DFT results

[r2SCAN] NiPdZn10 (space group Imm2): calculated band gap = 0.00 eV
[HSE06] InGa2Al2P5 (space group I-4m2), -3% biaxial strain in the (001) plane: calculated band gap = 1.90 eV
[MS-PBEl] Ru3Rh4Co (space group Amm2): calculated band gap = 0.00 eV
[HSE06] CdZrSi2O7 (space group C2): calculated band gap = 5.46 eV
[HSE03] BaSrPbF6 (space group Imm2), +2% uniaxial strain along [100]: calculated band gap = 6.10 eV
[vdW-DF3-opt1] Cs3PSeS2 (space group Cm), Cm order with 67% unlike pairs: calculated band gap = 2.19 eV
[HSE06+D3(BJ)] Hf5S6Te4 (space group P3m1), +2.25% biaxial strain in the (0001) plane, other dimensions held: calculated band gap = 0.48 eV
[PBEsol] Sc3AuGa3Ge2 (space group P-62m): calculated band gap = 0.00 eV
[LAK] TaHfC2 (space group C2/m), on the lattice of TaNbC2: calculated band gap = 0.00 eV
[HSE06] Ca4Bi4O8IBr3 (space group Cm): calculated band gap = 4.17 eV
[HSE06] Ni5AgSe (space group P4/mmm): calculated band gap = 0.00 eV
[GW (G0W0@r2SCAN)] CdZn2HgSe3Te (space group Cm), Cm order with 67% unlike pairs: calculated band gap = 1.10 eV
[HSE12] MgBe3Ge4P8 (space group C2), -0.75% biaxial strain in the (001) plane: calculated band gap = 1.95 eV
[rVV10] C12H10O2 (space group P21/c): calculated band gap = 2.29 eV
[r2SCAN+SOC] Y4Ir7Pb6 (space group Im-3m), +0.5% uniaxial strain along [001]: calculated band gap = 0.00 eV
[PBEsol+D3] Ga5Al3Sb5As3 (space group Pm): calculated band gap = 0.00 eV